Simulation summary

α-cristobalite SiO2(101) with 4.9 single silanols per nm², band of the rock of CH3 bonded to N (mixed with the antisymmetric N-C stretch of CH3 bonded to N; the 4th highest in wavenumber of 4 such; one mode per cell) at the reacting site after the step O-H* + SiMe2(NMe2)2 → O-SiMe2(NMe2)* + HNMe2, 1.6 nm² cell by r2SCAN+rVV10 (remark: such values missed their lab check in r2SCAN+rVV10; the product may have lower forms) -> harmonic wavenumber 1073 cm-1, harmonic wavenumber with D in place of H 828 cm-1
substitutional ruthenium impurity on a host site 2.2 Å below the stepped (211) face of rhodium by rev-vdW-DF2 -> height of Ru above the clean surface's top atoms -2.21 Å, displacement of Ru from the lattice site 0.03 Å, distance from Ru to the nearest Rh 2.58 Å, Bader charge of Ru 0.26 e, largest displacement of a host atom 0.02 Å
pristine W(110), HfCl4 adsorbed on a full inhibitor layer of C6H6 (bound by C6H6 → C6H5* + ½ H2; 2.7 per nm²), 1.48 nm² slab cell, gas phase at 10 Pa by transition-state theory on r2SCAN+rVV10 (remark: not checked against measurements; with estimated vibrations) -> log10 of the equilibrium fractional coverage by the intact molecule, ignoring reactions (250 °C) -8.2
In-Ga-Zn oxide (amorphous, 2:1:2 metal atomic ratio), O atom (bonded to 1 In and 3 Ga; 3.34 Å from the defect) at interstitial H (charge +1; as a hydroxyl; nearest metals Ga at 2.3 Å, Zn at 2.4 Å, Ga at 2.5 Å, Ga at 2.9 Å and In at 3.3 Å) by HSE06 on r2SCAN geometries (remark: such values missed their lab check; a learned potential made the glass; includes a lasting rearrangement of the glass) -> quadrupole coupling C_Q of ¹⁷O -2.32 MHz
Cl adatom layer on Ti₅Si₃(0001) terminated by both Si and Ti atoms, cell cross-section 1.44 nm^2 by RPBE//rev-vdW-DF2 (remark: not checked against measurements; its magnetic state may differ from rev-vdW-DF2's) -> mean formation energy per adsorbate (4.2 per nm², against Cl2(g)) -2.47 eV, mean formation energy per adsorbate (5.6 per nm², against Cl2(g)) -2.23 eV, mean formation energy per adsorbate (6.9 per nm², against Cl2(g)) -2.04 eV, mean formation energy per adsorbate (8.3 per nm², against Cl2(g)) -1.87 eV
gaseous BMe2(OSiMe3), name: dimethyl(trimethylsiloxy)borane by binary-encounter-Bethe (BEB) theory on Hartree-Fock orbitals with an ωB97M-V threshold (remark: not checked against measurements) -> electron-impact ionization rate coefficient (Maxwellian electrons, kT = 2 eV) 2.7e-16 m³/s, electron-impact ionization rate coefficient (Maxwellian electrons, kT = 3 eV) 2.7e-15 m³/s, electron-impact ionization rate coefficient (Maxwellian electrons, kT = 5 eV) 2.1e-14 m³/s, electron-impact ionization rate coefficient (Maxwellian electrons, kT = 10 eV) 1.3e-13 m³/s
Be_i in amorphous Ta₂N, optimized from starting points in the largest free-volume pockets, avg. over sites by PBEsol on r2SCAN geometries (remark: the same calculation in r2SCAN missed its lab check; a learned potential made the glass; the glass settled further at some sites; single hops understate the barrier to diffusion) -> barrier of the easiest single hop 1.07 eV, solution energy at the easiest hop's saddle (against bulk Be) 0.75 eV
3C-carborundum, point defect Zn_C, net charge: +1, unpaired electrons: 3, free-carrier scattering omitted by PBEsol (partly with r2SCAN force constants) + T-matrix and Boltzmann transport (remark: the same calculation in r2SCAN missed its lab check on dopants that give free carriers; the defect's scattering is probably a little low; leaves out scattering by the defect's spin or reorientation; may not be converged in the phonon mesh; from a small supercell, whose images affect the defect strongly) -> lattice thermal conductivity at 300 K (1e17 defects/cm³) 479 W/(m K), lattice thermal conductivity at 300 K (1e18 defects/cm³) 456 W/(m K), lattice thermal conductivity at 300 K (1e19 defects/cm³) 365 W/(m K), lattice thermal conductivity at 300 K (1e20 defects/cm³) 191 W/(m K)
bare α-Al2O3(0001), Ti atom (bonded to 4 O, and to 3 O of the surface) of intact adsorbed Ti(OiPr)4, coverage 0.73 per nm² by r2SCAN ΔSCF on r2SCAN+rVV10 geometries (remark: its lab check passed, but had no case like this; its calibration, in a metal, may not carry over; less sure, as electrons probably drifted into a level that the hole pulls down; less sure for a transition metal in a compound) -> core-level Ti 2p3/2 binding energy (from the vacuum level of the adsorbate-free surface, calibrated to one measured line) 463.42 eV
amorphous Si3N4 with 4.3 NH2 and 4.3 NH per nm², etch step (*N)3SiF + HF(g) → (*N)2SiF2 + *NH (HF breaking the Si-N back bond), at the Si that starts bonded to F at 1.60, N at 1.73, N at 1.76 and N at 1.78 Å, whose 1.78 Å bond breaks, 1.16 nm² cell by r2SCAN+rVV10 (remark: one patch of a glass that a learned potential made; one site of one small amorphous model; the surface is metastable, as it has a lower form) -> zero-point correction to the activation barrier (from the adsorbed state) -0.07 eV, zero-point correction to the transition-state energy (relative to the separated reactants) 0.00 eV, zero-point correction to the adsorption energy before reaction 0.07 eV
initially clean Ni(110) after adsorption of 2.9 H atoms per nm², 0.68 nm^2 surface supercell by r2SCAN+rVV10 (remark: its electronic state is in doubt; this method missed its lab check on level shifts) -> work function 4.34 eV, change in work function from the unmodified surface 0.03 eV
N-for-O substitution in amorphous In-Ga oxide with 1 In to every 2 Ga, site: O, original bonds: O–Ga 1.94 Å, O–Ga 1.97 Å, O–In 2.19 Å by HISS (remark: a learned potential made the glass; not checked against measurements, and a related check on crystals missed; one site in one model) -> reaction energy of filling the O vacancy (negative if favourable) (from ½N2, charge 0 when empty and -1 when filled, Fermi level at the conduction band minimum) -0.19 eV, reaction energy of filling the O vacancy (negative if favourable) (from ½N2, charge +2 when empty and -1 when filled, Fermi level at the conduction band minimum) -0.33 eV
Dy2O3 (space group Ia-3), interstitial Zn by G0W0 from r2SCAN + r2SCAN relaxation energies (remark: a lower state may be missing; a charge may not be stable; the host's gap may be too narrow; not converged with the cell's size; not checked against measurements; 4f levels left out) -> transition level above valence band (-1/-2) 5.45 eV
RhAl (rhodium aluminide) (space group Pm-3m), point defect Al_Rh by DFT-r2SCAN -> relaxation volume (216-site supercell) 4.1 Å³, distance from the defect atom to the nearest Al atom 2.65 Å, Bader charge of the Al defect atom 0.87 e
elementary step cyclo[C(C(C)(CH₃))CHCHC(CH₃)CHCH]* -> cyclo[C(C(C)(CH₃))CHCHC(CH₂)CHCH]* + H* on the Ru(0001) surface by harmonic transition-state theory on optB88-vdW//rev-vdW-DF2 (remark: the same calculation in rev-vdW-DF2 missed its lab check on barriers) -> log10 of the forward rate constant in s⁻¹ (200 °C) 7.1, log10 of the forward rate constant in s⁻¹ (300 °C) 8.1, log10 of the forward rate constant in s⁻¹ (400 °C) 8.8, log10 of the backward rate constant in s⁻¹ (300 °C, per site at unit coverages) 5.6
Cl at the Σ13 (510) symmetric tilt grain boundary about [001] in bcc Mo, solute on the Mo site 0.8 Å away from the interface plane, boundary area of 0.76 nm² per solute atom by DFT-r2SCAN (remark: this method missed its lab check; the solute relaxes over 1 Å off that site) -> segregation energy from a substitutional site in bulk Mo (negative if bound) -2.56 eV